DFT results

Crystal; Symmetry; System; Method; Ionization energy [eV]
magnesium zirconium nitride MgZrN2; -; (001) film, approximately 11 Å in thickness, {11-20}-oriented with respect to the parent hexagonal axes; HSEsol; 4.24
rubidium copper tantalum sulfide Rb2CuTaS4; Fddd; (100) surface plane, 5.5 Å thick film; DFT-PBEsol; 4.46